Calculated properties

GaAlP2 [R3m], -3% biaxial strain in the (0001) plane by LDA → mean atomic volume 19.4 Å3/atom